Calculated properties

Crystal; Symmetry; Case; Theory; Remark; Mean outward shift of the defect site's first shell of neighbours [Å]; Largest shift of a host atom [Å]
Zr4S2Se3Te3; P3m1; neutral Se vacancy (site 3 of 3), 48-atom cell; r2SCAN+rVV10; -; 0.292; 0.700
Zr3Ge3N8; R3; neutral point defect V_N (next to 1 Ge and 2 Zr), 28-site supercell; GGA-PBE; -; -0.152; 0.295
Ge2BiSbTe5; Cm; neutral point defect Sb_Bi, 36-site supercell; GGA-PBEsol; -; -0.047; 0.069
InAlAsBi; Pm; neutral point defect In_Al (site 1 of 2), 32-site supercell; r²SCAN; -; 0.142; 0.146
NbFeBa2O6; Amm2; neutral point defect V_Ba, 30-site supercell; GGA-PBE; not the ground state; 0.031; 0.476
La3Sc2InN6; P3m1; neutral N vacancy (site 1 of 6), 36-atom cell; GGA-PBE; -; 0.186; 0.307
ordered W0.75Mo0.25Te2; Pmm2; neutral point defect V_W (site 1 of 3), 24-site supercell; rev-vdW-DF2; -; -0.077; 0.266
ordered MgS0.25Se0.75; R3m; neutral point defect V_Se (site 2 of 3), 32-site supercell; DFT-LDA; -; -0.248; 0.325
NaLuS2; R-3m; neutral S vacancy, 28-atom cell; GGA-PBE; -; -0.043; 0.077
cubic SnBaO3; -; neutral point defect V_Ba, 35-site supercell; GGA-PBEsol; -; 0.123; 0.141
MoVN2; P-3m1; neutral point defect v_Mo, 36-site supercell; GGA-PBEsol; -; 0.014; 0.112
ordered Mg0.5Cd0.5Te; P3m1; neutral point defect V_Cd, 36-site supercell; r²SCAN; -; -0.149; 0.158
Fe3Ni; Fm-3m; neutral Fe vacancy (next to 4 Fe and 4 Ni), 32-atom cell; GGA-PBEsol; -; -0.049; 0.062
C11b WSi2; -; neutral point defect V_Si, 27-atom simulation cell, -3.6% equibiaxial strain parallel to (001); GGA-PBEsol; -; -0.029; 0.142
Mo2WNbS8; Pmm2; neutral point defect W_Mo (site 2 of 2), 24-site supercell; PBE+D3(BJ); -; 0.001; 0.005
ordered Sc0.8In0.2N; R-3m; neutral point defect V_N (site 3 of 3), 30-site supercell; GGA-PBEsol; -; 0.094; 0.095
Al2PAs; P3m1; neutral Al vacancy (next to 3 As and 1 P), 36-atom cell; GGA-PBE; -; -0.135; 0.173
SnPb4Se2Te3; Cm; neutral point defect V_Pb (site 2 of 4), 30-site supercell; r²SCAN; -; 0.125; 0.211
TiZrNO; R3m; neutral point defect V_Ti, 28-site supercell; r²SCAN; -; 0.137; 0.190
AlLiBr4; Cmmm; neutral point defect Li_Al, 48-site supercell; GGA-PBEsol; -; 0.108; 0.502
GeSi2C2Sn; P3m1; neutral Sn vacancy, 24-atom cell; r²SCAN; -; 0.118; 0.192
TiBe3; C2/m; neutral point defect V_Ti (16-fold site), 36-site supercell; GGA-PBEsol; -; -0.001; 0.163
ordered GaP0.5As0.5; P3m1; neutral point defect V_Ga (next to 1 As and 3 P), 36-site supercell; GGA-PBE; -; -0.111; 0.353
Sn3S2Se4; P3m1; neutral S vacancy (site 1 of 2), 36-atom cell; PBE+D3(BJ); -; 0.037; 0.682
CuNaO; I4/mmm; neutral point defect V_Cu, 36-site supercell; GGA-PBEsol; -; 0.152; 0.161
TiSiC2; R3m; neutral C vacancy (next to 3 Si and 1 Ti), 64-atom cell; GGA-PBEsol; -; 0.036; 0.206
Mo2Ta2AsP3; Cm; neutral point defect V_Ta (site 1 of 2), 24-site supercell; r²SCAN; -; -0.093; 0.131
A-type Y2O3; P-3m1; neutral O vacancy (6-fold site), 30-atom cell; GGA-PBEsol; -; 0.055; 0.055
Pb4SnS3Te2; Cm; neutral point defect V_Pb (site 2 of 4), 30-site supercell; rev-vdW-DF2; -; 0.039; 0.173
ordered WSe1.25Te0.75; Pm; neutral point defect V_Se (site 4 of 5), 24-site supercell; rVV10; -; -0.107; 0.185
C15 Rh2Ca; -; neutral point defect Rh_Ca, 24-site supercell; r²SCAN; -; -0.107; 0.124
Na2Cu4S3; C2/m; neutral Na vacancy (13-fold site), 36-atom cell; r²SCAN; -; -0.022; 0.217